compound, space group, theory, bandwidth of hyperbolic dispersion [eV], interband ε2 averaged over 800–2500 nm
La2Au7Al12, P-3, DFT-r2SCAN, 0.00, 38
Fe4Co2SnSi, P-4m2, DFT-r2SCAN, 0.00, 16
YPtZn₁₁, "C2/m, No. 12", DFT-r2SCAN, 0.00, 49
ScNiGa, "C2/m, No. 12", DFT-r2SCAN, 0.00, 35